We ran hybrid DFT (HSE06) on Ni$_{\mathrm{Al}}$ in alpha-alumina in R-3c (charge 0, spin 1/2, about C1 symmetry, nucleus: O with 3 Al at 1.83 to 1.93 Å and 1 Ni at 1.96 Å, 1.96 Å from the atom with the most spin) and found that its atomic p spin population ρ$_p$ (PAW sphere) is 0.049 electrons.